Computed values

nickel dibromide (NiBr2) (R-3m) / PBE+D3(BJ) / largest spin moment on one atom: 1.367 μB [measured: ordered moment 2 μB (CdCl2 type, for Ni)]
FeCuBaYO5 (P4mm) / DFT-LDA / largest spin moment on one atom: 3.128 μB
Al3AgLi2O6 (C2/m), neutral lithium-on-aluminum antisite defect (site 1 of 2), 36-atom cell / revPBE / largest spin moment on one atom: 0.273 μB
B2 FeCo (Pm-3m) / WC / largest spin moment on one atom: 2.829 μB [measured: ordered moment 2.9 μB (for Fe)]
H2NiO2 (P-3m1), sheet, 3 layers / HSE / largest spin moment on one atom: 1.731 μB
EuS (Fm-3m), (001) surface, 8.6 Å film / GGA-PBE / largest spin moment on one atom: 6.780 μB
NiCoF4 (Cmmm), (010) slab, 10.0 Å film / GGA-PBE / largest spin moment on one atom: 2.723 μB / density of states within about 0.2 eV of the Fermi level: 0.599 states/eV per atom / spin polarisation near the Fermi level: -100 %
Y2MgTe4 (P-6m2), neutral yttrium-on-magnesium antisite defect, 28-atom cell / GGA-PBEsol / largest spin moment on one atom: 0.136 μB
MnNa2Cl4 (Pbam), (010) slab, 18.1 Å film / GGA-PBE / largest spin moment on one atom: 4.334 μB
LiNbO3-type FeTiO3 / GGA-PBE / largest spin moment on one atom: 3.285 μB [measured: FeTiO3 (R-3): ordered moment 4 μB (for Fe, approximate, neutron diffraction)]
V2ZrHfS8 (P1) / PBEsol+U / largest spin moment on one atom: 1.570 μB
PtSn2S6 (P-3m1), nitrogen-for-sulfur substitution (site 1 of 3), 1 in 24 / GGA-PBE / largest spin moment on one atom: 0.293 μB
GaCrS2Br2 (Pmm2) / HSE / largest spin moment on one atom: 3.076 μB
SnVS4 (C2/m) / HSE / largest spin moment on one atom: 1.185 μB
SiO2 (P6322), Ag substituting for Si, 1 in 12 / DFT-LDA (remark: doubtful: the cell's symmetry or starting geometry may have kept it from a lower structure) / largest spin moment on one atom: 0.760 μB
Hf3SnO8 (Immm), neutral Hf vacancy (site 2 of 2), 24-atom cell / mBJ / largest spin moment on one atom: 0.774 μB